Calculated properties

With DFT (r2SCAN), we obtain for Pd2GaAl8 intermetallic in C2/m, monoclinic a hyperbolic bandwidth of 0.00 eV and an average imaginary part of the interband relative permittivity (800–2500 nm) of 61.